| compound | case | functional | remark | result |
|---|---|---|---|---|
| BPSG with an atomic ratio B:P:Si = 3:2:14 (modeled as Si<sub>28</sub>B<sub>6</sub>P<sub>4</sub>O<sub>75</sub>) | reaction Si-O + H2S → Si-SH + H-O of one molecule with one Si-O bond, one typical site, d(Si–O) = 1.62 Å, ∠Si–O–Si = 143°, attacked Si coordination 4 O, leaving O coordination 2 Si, molecule not yet present | r²SCAN+rVV10 | the glass is a bond-switching model | Bader charge of the attacked Si 3.27 e; Bader charge of the leaving O -1.63 e |
| amorphous SiO2 of ordinary density, built by bond switching | reaction Si-O + HBr → Si-Br + H-O of one molecule with one Si-O bond, at one 1.61 Å bond picked as typical, with the attacked Si bonded to 4 O, and the leaving O to 2 Si at an angle of 146° to the bond, with the molecule beside it, before it reacts | r²SCAN+rVV10 | the glass is a bond-switching model | Bader charge of the attacked Si 3.27 e; Bader charge of the leaving O -1.63 e; Bader charge of the molecule's Br -0.07 e; Bader charge of the transferred H 0.12 e |
| silicon-rich a-SiN:H ([H] = 13 at.%, cell composition Si<sub>52</sub>N<sub>56</sub>H<sub>16</sub>) | reaction Si-N + HCl → Si-Cl + H-N of one molecule with one Si-N bond, at one 1.78 Å bond picked for a low transition state, with the attacked Si bonded to 3 N and 1 Si, and the leaving N to 3 Si at angles of 103° and 113° to the bond, before the molecule comes | r²SCAN+rVV10 | the glass is a bond-switching model | Bader charge of the attacked Si 2.72 e; Bader charge of the leaving N -2.29 e |
| Si<sub>40</sub>O<sub>40</sub>N<sub>18</sub>C<sub>10</sub>H<sub>14</sub> model of amorphous SiOCN with 11 at.% hydrogen | reaction Si-O + HCl → Si-Cl + H-O of one molecule with one Si-O bond, in the activated complex for reaction at Si in 4-fold O coordination, cleaving a typical 1.6 Å bond to O that links 2 Si at an angle of 142° | r²SCAN+rVV10 | the glass is a bond-switching model; the attacked bond doesn't fully break | Bader charge of the attacked Si 3.20 e; Bader charge of the leaving O -1.55 e; Bader charge of the molecule's Cl -0.74 e; Bader charge of the transferred H 0.68 e |
| amorphous phase of HfSiO<sub>4</sub> | reaction Si-O + HBr → Si-Br + H-O of one molecule with one Si-O bond, 1.61 Å Si–O bond, the one site taken for a low TS, attacked Si neighbours 4 O, leaving O neighbours 1 Si and 1 Hf, 109° to the bond, FS | r²SCAN+rVV10 | a learned potential made the glass; other bonds change too; the attacked bond doesn't fully break | Bader charge of the attacked Si 3.16 e; Bader charge of the leaving O -1.44 e; Bader charge of the molecule's Br -0.65 e; Bader charge of the transferred H 0.67 e |
| organosilicate glass (SiCOH) with CH3/Si = 1/3 (Si<sub>30</sub>C<sub>10</sub>O<sub>55</sub>H<sub>30</sub> model) | reaction Si-O + CH3OH → Si-OCH3 + H-O of one molecule with one Si-O bond, unreacted host alone, at one 1.62 Å bond selected for a low saddle-point energy, between the attacked Si (bonded to 4 O) and the leaving O (bonded to 2 Si, bond angle 122°) | r²SCAN+rVV10 | the glass is a bond-switching model | Bader charge of the attacked Si 3.26 e; Bader charge of the leaving O -1.63 e |
| amorphous phase of Si<sub>4</sub>O<sub>5</sub>N<sub>2</sub> | reaction Si-N + HCl → Si-Cl + H-N of one molecule with one Si-N bond, once reacted, for a typical 1.73 Å bond whose attacked Si has 2 O and 2 N neighbours and whose leaving N has 3 Si neighbours at 123° and 125° to the bond | r²SCAN+rVV10 | a learned potential made the glass; the attacked bond doesn't fully break | Bader charge of the attacked Si 3.14 e; Bader charge of the leaving N -1.98 e; Bader charge of the molecule's Cl -0.74 e; Bader charge of the transferred H 0.43 e |
| borosilicate glass with four B to 15 Si (modelled as Si30B8O72) | reaction Si-O + NH3 → Si-NH2 + H-O of one molecule with one Si-O bond, at one 1.62 Å bond picked for a low transition state, with the attacked Si bonded to 4 O, and the leaving O to 1 B and 1 Si at an angle of 126° to the bond, before the molecule comes | r²SCAN+rVV10 | the glass is a bond-switching model | Bader charge of the attacked Si 3.27 e; Bader charge of the leaving O -1.62 e |
| hydrogenated amorphous silicon carbide (a-SiC:H, 42 at.% H, Si<sub>40</sub>C<sub>44</sub>H<sub>60</sub> cell) | reaction Si-C + HBr → Si-Br + H-C of one molecule with one Si-C bond, at one 1.88 Å bond picked as typical, with the attacked Si bonded to 3 C and 1 Si, and the leaving C to 2 H and 2 Si at angles of 101°, 113° and 116° to the bond, at the transition state | r²SCAN+rVV10 | the glass is a bond-switching model; other bonds change too; a higher saddle may lie on the way | Bader charge of the attacked Si 1.93 e; Bader charge of the leaving C -1.35 e; Bader charge of the molecule's Br -0.48 e; Bader charge of the transferred H 0.30 e |
| non-crystalline SiCN hydrogenated to 21 at.% H (cell formula Si<sub>46</sub>N<sub>32</sub>C<sub>26</sub>H<sub>28</sub>) | reaction Si-H + HCl → Si-Cl + H2 of one molecule with one Si-H bond, at one 1.49 Å bond picked for a low transition state and for a low product, with the attacked Si bonded to 1 H, 2 N and 1 C, and the leaving H to 1 Si, before the molecule comes | r²SCAN+rVV10 | the glass is a bond-switching model | Bader charge of the attacked Si 2.87 e; Bader charge of the leaving H -0.67 e |
| amorphous Si2N2O | reaction Si-N + H2S → Si-SH + H-N of one molecule with one Si-N bond, at one 1.87 Å bond picked for a low transition state and for a low product, with the attacked Si bonded to 1 O and 3 N, and the leaving N to 3 Si at angles of 89° and 153° to the bond, at the transition state | r²SCAN+rVV10 | a learned potential made the glass; a higher saddle may lie on the way | Bader charge of the attacked Si 3.04 e; Bader charge of the leaving N -2.13 e; Bader charge of the molecule's S -0.43 e; Bader charge of the transferred H 0.26 e |